Simulation summary

- orthorhombic BaIrBi2 (No. 63): PBEsol ΔHf -0.4 eV/atom
- trigonal Sn2As2Se5 (No. 164), P-3m1 ordering, 14% unlike pairs: PET-MAD-S 1.6 (machine-learned potential) (remark: doubtful: it includes the strain energy of another functional's geometry) ΔHf -0.2 eV/atom
- tetragonal Ti4RuAu (No. 123): RPA@r2SCAN ΔHf -0.4 eV/atom
- trigonal HfZr2S2Se4 (No. 156): rev-vdW-DF2 ΔHf -1.5 eV/atom
- orthorhombic BaScAuTe3 (No. 63): AM05 (remark: doubtful: it includes the strain energy of another functional's geometry) ΔHf -1.1 eV/atom
- Sc2OS2 (P4/nmm): HSE06+D3(BJ) ΔHf -2.7 eV/atom
- tetragonal copper(I) telluride (No. 129): PET-MAD-S 1.6 (machine-learned potential) (remark: doubtful: it includes the strain energy of another functional's geometry) ΔHf 0.0 eV/atom [expt.: Cu2Te (phase not stated): formation enthalpy = -41.8 kJ/mol, or -0.144 eV/atom (298.15 K)]
- Fe7Pt3PdNi3 (P4mm): PET-OMat-S (machine-learned potential) ΔHf -0.1 eV/atom